First-principles data

Q: What does LAK on r2SCAN geometries give for an O atom (bonded to 1 In, 1 Ga and 2 Zn; to 2 In and 1 Ga without the defect; 3.56 Å from the defect) at an O vacancy holding one H (charge -1; as H on metal; the missing O was bonded to 1 In and 3 Zn; nearest metals Zn at 1.7 Å, Zn at 1.9 Å, Zn at 2.6 Å, In at 3.1 Å and Ga at 3.3 Å) in InGaZnO4 in the amorphous state (remark: such values missed their lab check; a learned potential made the glass; metals trap two of the electrons, and in HSE06 such forms are almost never as stable as charge +1)?
A: The quadrupole coupling C_Q of ¹⁷O is -2.39 MHz.